| Compound | Space group | System | Method | Result |
|---|---|---|---|---|
| YIrGe | P-62m | 193Ir Mössbauer parameters | r2SCAN | quadrupole splitting ΔEQ of Ir 1.81 mm/s; Vzz(Ir) 11.7 ×10²¹ V/m²; quadrupole asymmetry parameter for iridium 0.11 |
| KCdIrCl6 | P312 | 193Ir Mössbauer parameters | r2SCAN+rVV10 | quadrupole splitting ΔEQ of Ir 0.11 mm/s; Vzz(Ir) 0.74 ×10²¹ V/m²; quadrupole asymmetry parameter for iridium 0.00 |
| La8CoRhIr2 | P2/m | 193Ir Mössbauer parameters | r2SCAN | quadrupole splitting ΔEQ of Ir -2.98 mm/s; Vzz(Ir) -18.2 ×10²¹ V/m²; quadrupole asymmetry parameter for iridium 0.60 |
| Mg4NiAu2 | R-3m | 197Au Mössbauer parameters | r2SCAN | quadrupole splitting ΔEQ of Au -0.29 mm/s; Vzz(Au) -2.69 ×10²¹ V/m²; quadrupole asymmetry parameter for gold 0.00 |
| CaIr4Zn8 | I4/mmm | 193Ir Mössbauer parameters | r2SCAN | quadrupole splitting ΔEQ of Ir -4.84 mm/s; Vzz(Ir) -31.2 ×10²¹ V/m²; quadrupole asymmetry parameter for iridium 0.15 |
| Ba2Au2Sn | C2/c | 197Au Mössbauer spectrum | r2SCAN | quadrupole splitting ΔEQ of Au 4.78 mm/s; Vzz(Au) 43.6 ×10²¹ V/m²; quadrupole asymmetry parameter for gold 0.46 |
| La2Rh4AuAs3 | P-4m2 | 197Au Mössbauer parameters | r2SCAN | quadrupole splitting ΔEQ of Au 0.36 mm/s; Vzz(Au) 3.40 ×10²¹ V/m²; quadrupole asymmetry parameter for gold 0.00 |
| MnRuIrSn | F-43m | 193Ir Mössbauer parameters | r2SCAN | quadrupole splitting ΔEQ of Ir 0.19 mm/s; Vzz(Ir) 1.25 ×10²¹ V/m²; quadrupole asymmetry parameter for iridium 0.00 |